First-principles data

0°-aligned MgBr2-on-ZrSe2 heterobilayer shifting laterally from AbC AbC to AbC BcA registry, sites lettered from the bottom, anions in capitals, strained to a common lattice
functional: rev-vdW-DF2
remark: not checked against measurements
in-plane lattice parameter a: 3.792 Å
change in the electrostatic potential step (top vacuum minus bottom vacuum): -59.5 mV
2D ferroelectric polarization (half the magnitude of the out-of-plane dipole change per area on switching): 0.264 pC/m

antiparallel bilayer of CdI2-type ZnBr2 on ZrSe2 sliding from AbC AcB to AbC BaC stacking, sites lettered from the bottom, anions in capitals, strained to a common lattice
functional: r2SCAN+rVV10
remark: not checked against measurements
in-plane lattice parameter a: 3.764 Å
ZrSe2 layer strain (biaxial): -0.73 %
biaxial strain of the CdI2-type ZnBr2 layer: 1.07 %
change in the electrostatic potential step (top vacuum minus bottom vacuum): -60.2 mV
2D ferroelectric polarization (half the magnitude of the out-of-plane dipole change per area on switching): 0.266 pC/m
areal interlayer binding energy of the AbC AcB stacked bilayer: 14.63 meV/Å²

a 6-layer stack of MoS2 in AbA BcB AbA CaC BcB CaC stacking, sites lettered from the bottom, anions in capitals
functional: DFT-LDA
remark: not checked against measurements
fixed lattice constant (a = a_monolayer): 3.120 Å
ΔV (top vacuum − bottom vacuum): 81.0 mV
2D sheet polarization normal to the plane (positive toward the top): 0.717 pC/m

two-layer MoSSe stack with atomic planes Se, Mo, S, S, Mo, Se from bottom to top, under interlayer sliding from AbA BcB into AbA CaC stacking, at -2% biaxial strain, sites lettered from the bottom, anions in capitals
functional: rev-vdW-DF2
remark: not checked against measurements
cell parameter a (kept at the isolated-layer value, including the applied strain): 3.163 Å
change in the electrostatic potential step (top vacuum minus bottom vacuum): 140.7 mV
2D ferroelectric polarization (half the magnitude of the out-of-plane dipole change per area on switching): 0.623 pC/m
2D elastic stiffness constant C11 of the monolayer: 146.8 N/m
2D elastic stiffness constant C12 of the monolayer: 31.5 N/m

a parallel bilayer of MoSi2N4 sliding from AbBcBbA BcCaCcB to AbBcBbA CaAbAaC stacking, under a vertical pressure of 8 GPa, sites lettered from the bottom, anions in capitals
functional: DFT-LDA
remark: not checked against measurements
fixed lattice constant (a = a_monolayer): 2.878 Å
change in the electrostatic potential step (top vacuum minus bottom vacuum): -775.0 mV
2D ferroelectric polarization (half the magnitude of the out-of-plane dipole change per area on switching): 3.431 pC/m
sliding barrier ΔE: 38.96 meV per unit cell
area-normalized sliding barrier: 5.429 meV/Å²
peak shear stress between the layers: 1629 MPa

bilayer of BiTeBr (Te-Bi-Br from the bottom) sliding from AbC AbC to AbC BcA stacking, sites lettered from the bottom, anions in capitals
functional: DFT-LDA
remark: not checked against measurements
fixed lattice constant (a = a_monolayer): 4.211 Å
change in the electrostatic potential step (top vacuum minus bottom vacuum): 35.1 mV
2D ferroelectric polarization (half the magnitude of the out-of-plane dipole change per area on switching): 0.155 pC/m
sliding activation energy out of AbC AbC stacking: 29.28 meV per unit cell
areal energy barrier to sliding, leaving the AbC AbC stacking configuration: 1.906 meV/Å²
sliding activation energy out of AbC BcA stacking: 14.94 meV per unit cell

5-layer stack of InSe in AbbA BccB CaaC AbbA CaaC stacking, sites lettered from the bottom, anions in capitals
functional: r2SCAN+rVV10
fixed lattice constant (a = a_monolayer): 4.005 Å

bilayer of GaSe-type GaInSe2 (Se-Ga-In-Se from the bottom) on ZrSe2 sliding from AbC AbbA to AbC BccB stacking, sites lettered from the bottom, anions in capitals, strained to a common lattice
functional: r2SCAN+rVV10
remark: not checked against measurements
in-plane lattice parameter a: 3.832 Å
ZrSe2 layer strain (biaxial): 1.07 %
biaxial strain of the GaSe-type GaInSe2 (Se-Ga-In-Se from the bottom) layer: -1.04 %
magnitude of the electrostatic potential step across a lone GaSe-type GaInSe2 layer on this lattice: 0.293 V
change in the electrostatic potential step (top vacuum minus bottom vacuum): -29.5 mV
2D ferroelectric polarization (half the magnitude of the out-of-plane dipole change per area on switching): 0.131 pC/m

an α-In2Se3-type monolayer of AlInSSe2 (Se-Al-S-In-Se from the bottom), relaxed from a polar start, fourfold metal below and sixfold above
functional: r2SCAN meta-GGA
remark: not checked against measurements
in-plane lattice parameter a: 3.888 Å
thickness from atomic positions (z_max − z_min): 6.23 Å
height of the central anion above the average metal height: 0.260 Å
2D sheet polarization normal to the plane (positive toward the top): -14.07 pC/m
electrostatic potential difference (top vacuum minus bottom vacuum): -1.589 V